DFT results

Calculations on K2ThNpTe4 [P2/m] with r2SCAN+rVV10 yield a magnitude of m_s(Np) with SOC of 3.74 μB.

Calculations on Cs2KRuO4 [I-4] with r2SCAN shifted to the HSE06 gap yield a calculated offset of the absorption onset above the band gap of 0.06 eV, a photon energy hν at the 10 per micron onset of direct absorption of 2.59 eV, an optical absorption coefficient for vertical transitions at a wavelength of 589 nm of 0.00 per μm and an ideal PCE at 0.5 μm absorber thickness (direct transitions only) of 11.6 %.

Calculations on ScHfCo2 [P4/mmm] with r2SCAN yield a number of electrons in occupied 3d states per Sc atom of 2.0, a centre of gravity of the occupied Sc 3d states with respect to the Fermi energy of -2.00 eV, a number of electrons in occupied 5d states per Hf atom of 3.2, a centre of gravity of the occupied Hf 5d states with respect to the Fermi energy of -2.35 eV, a number of electrons in occupied 3d states per Co atom of 7.8 and a centre of gravity of the occupied Co 3d states with respect to the Fermi energy of -2.04 eV.

Calculations on Ni7PtAs2 [I4/mmm] with r2SCAN yield a shortest Ni–As distance of 2.32 Å and a shortest Ni–Pt distance of 2.57 Å.

With r2SCAN, we obtain for γ''-NbNi3 a bare plasma frequency ω_pl of 4.25 eV, an rms band velocity at the Fermi level of 4.67 ×10⁵ m/s, a ρ·λ of 13.4 ×10⁻¹⁶ Ω m², a lowest plasma frequency ω_p of 3.55 eV, a maximum Drude plasma frequency of 4.57 eV and a resistivity scaling figure of merit ρλ for the best axis of 11.9 ×10⁻¹⁶ Ω m².

Calculations on AlS (aluminium monosulfide) [Imm2] with r2SCAN shifted to the HSE06 gap yield a static refractive index n(0) of 2.29, a high-frequency relative permittivity of 5.25, a real part of the complex refractive index at 589 nm of 2.43, a birefringence Δn at long wavelengths of 0.021, a birefringence Δn at 589 nm of 0.038 and a photon energy hν at the 1 per micron onset of direct absorption of 3.07 eV.

With GW (G₀W₀@r2SCAN), we obtain for CdZn2Se3 [Cc] a calculated E_g of 2.30 eV.

With r2SCAN, we obtain for Sc3RuGa3Si2 [P-62m] a stiffness coefficient c11 of 193 GPa, a stiffness coefficient c12 of 56.9 GPa, a stiffness coefficient c13 of 82.7 GPa, a stiffness coefficient c33 of 213 GPa and a stiffness coefficient c44 of 91.9 GPa.

With r2SCAN, we obtain for MgMn2Pd5 [I4/mmm] a maximum ρλ over the transport axes of 24.5 ×10⁻¹⁶ Ω m².

Calculations on CdReF6 [R-3] with r2SCAN yield a mean Bader basin volume V_Bader of Cd of 14.4 Å3, a mean Bader basin volume V_Bader of Re of 11.6 Å3 and a mean Bader basin volume V_Bader of F of 15.0 Å3.

With r2SCAN, we obtain for Ti4AuSiN2 [P-6m2] a stiffness coefficient c11 of 295 GPa, a stiffness coefficient c12 of 121 GPa, a stiffness coefficient c13 of 140 GPa, a stiffness coefficient c33 of 341 GPa and a stiffness coefficient c44 of 105 GPa.

With r2SCAN+rVV10, we obtain for C4H3KN2O2S [P2/c] a formation energy relative to the convex hull of 85 meV per atom, a cohesive energy of 5.00 eV per atom and a density ρ of 2.00 g/cm^3.